Formula, System, Functional, Remark, "C 1s binding energy (referenced to the vacuum level of the adsorbate-free surface, calibrated to one measured line) [eV]"
a-SiO2 functionalized with OH at 4.1 groups/nm², "C atom (in a molecule with no bond to the surface; bonded to H, C and N; one of 2 alike) of intact adsorbed imidazole, coverage 0.69 × 10¹⁴ cm⁻²", r2SCAN ΔSCF on r2SCAN+rVV10 geometries, "its lab check passed, but had no case like this; one small patch, and a learned potential made the glass; the surface is metastable, as it has a lower form", 290.78